Task: estimate the r2SCAN with spin–orbit coupling result for conduction electrons in Sb2F7 (P21/m, no. 11).
Answer: Seebeck coefficient (1e+18 cm⁻³ doping, 900 K) -750 μV K⁻¹, Seebeck coefficient (1e+19 cm⁻³ doping, 900 K) -551 μV K⁻¹, Seebeck coefficient (1e+20 cm⁻³ doping, 900 K) -353 μV K⁻¹ and Seebeck coefficient (1e+21 cm⁻³ doping, 900 K) -151 μV K⁻¹

Q: What does HSE06 with spin–orbit coupling give for conduction electrons in SrSe2O5 (strontium diselenite) (P-1, no. 2)?
A: The Seebeck coefficient (1e+18 cm⁻³ doping, 900 K) is -738 μV K⁻¹, the Seebeck coefficient (1e+19 cm⁻³ doping, 900 K) is -539 μV K⁻¹, the Seebeck coefficient (1e+20 cm⁻³ doping, 900 K) is -341 μV K⁻¹ and the Seebeck coefficient (1e+21 cm⁻³ doping, 900 K) is -145 μV K⁻¹.

Q: What does HSE06 with spin–orbit coupling give for conduction electrons in CaZnOS (calcium zinc oxysulfide) (P63mc, no. 186)?
A: The Seebeck coefficient (1e+18 cm⁻³ doping, 900 K) is -477 μV K⁻¹, the Seebeck coefficient (1e+19 cm⁻³ doping, 900 K) is -282 μV K⁻¹ and the Seebeck coefficient (1e+20 cm⁻³ doping, 900 K) is -117 μV K⁻¹.

Q: What does r2SCAN with spin–orbit coupling give for free holes in aluminate sodalite Cd4Al6O12Te (remark: The holes are so heavy that they may hop rather than move in bands, which the calculation assumes)?
A: The Seebeck coefficient (1e+18 cm⁻³ doping, 900 K) is 811 μV K⁻¹, the Seebeck coefficient (1e+19 cm⁻³ doping, 900 K) is 612 μV K⁻¹, the Seebeck coefficient (1e+20 cm⁻³ doping, 900 K) is 414 μV K⁻¹ and the Seebeck coefficient (1e+21 cm⁻³ doping, 900 K) is 209 μV K⁻¹.

Q: What does r2SCAN with spin–orbit coupling give for free holes in BaCuScTe3 (barium copper scandium telluride) (Cmcm, no. 63) (remark: The undoped crystal's own electrons and holes change the coefficient by 10 μV/K or more up to 10¹⁹ per cm³ at 600 K and up to 10¹⁹ at 900 K, and the second set's often at heavier doping and lower temperature too. Those values hang on the gap, and on giving electrons and holes the same relaxation time. r2SCAN usually makes a gap too narrow. HSE06 gives these bands a gap of 0.60 eV)?
A: The Seebeck coefficient (1e+18 cm⁻³ doping, 900 K) is 51 μV K⁻¹, the Seebeck coefficient (1e+19 cm⁻³ doping, 900 K) is 140 μV K⁻¹, the Seebeck coefficient (1e+20 cm⁻³ doping, 900 K) is 176 μV K⁻¹ and the Seebeck coefficient (1e+21 cm⁻³ doping, 900 K) is 59 μV K⁻¹.

Task: estimate the r2SCAN with spin–orbit coupling result for holes in CaSnO3 (Imma).
Answer: Seebeck coefficient (1e+18 cm⁻³ doping, 900 K) 849 μV K⁻¹, Seebeck coefficient (1e+19 cm⁻³ doping, 900 K) 651 μV K⁻¹, Seebeck coefficient (1e+20 cm⁻³ doping, 900 K) 453 μV K⁻¹ and Seebeck coefficient (1e+21 cm⁻³ doping, 900 K) 261 μV K⁻¹

Task: estimate the r2SCAN with spin–orbit coupling result for free holes in ScCuSi (scandium copper silicide) (Pnma, no. 62) (remark: The undoped crystal's own electrons and holes change the coefficient by 10 μV/K or more up to 10²¹ per cm³ at 300 K, up to 10²¹ at 600 K and up to 10²¹ at 900 K, and the second set's often at heavier doping and lower temperature too. Those values hang on the overlap, and on giving electrons and holes the same relaxation time. r2SCAN can close a real gap. HSE06 gives these bands no gap).
Answer: Seebeck coefficient (1e+18 cm⁻³ doping, 900 K) 5 μV K⁻¹, Seebeck coefficient (1e+19 cm⁻³ doping, 900 K) 5 μV K⁻¹, Seebeck coefficient (1e+20 cm⁻³ doping, 900 K) 6 μV K⁻¹ and Seebeck coefficient (1e+21 cm⁻³ doping, 900 K) 17 μV K⁻¹

Q: What does HSE06 with spin–orbit coupling give for free holes in BiGaS3 (bismuth gallium sulfide) (Ama2, no. 40)?
A: The Seebeck coefficient (1e+18 cm⁻³ doping, 900 K) is 751 μV K⁻¹, the Seebeck coefficient (1e+19 cm⁻³ doping, 900 K) is 553 μV K⁻¹, the Seebeck coefficient (1e+20 cm⁻³ doping, 900 K) is 355 μV K⁻¹ and the Seebeck coefficient (1e+21 cm⁻³ doping, 900 K) is 164 μV K⁻¹.